First-principles data

DFT-PBEsol predicts that Cd4AsPCl2 (Pm, no. 6) (1 + 1 superlattice) has a ρ_calc of 4.653 g/cc, an average nearest-neighbor distance of 2.548 Å, a unit-cell edge length a of 6.796 Å, a unit-cell edge length b of 4.321 Å, a lattice constant c of 7.614 Å and a conventional-cell β of 90.08 °. PET-OMat-S (machine-learned potential) predicts that SnCdSe2 (R-3m, no. 166) has a ΔHf of -0.46 eV per atom.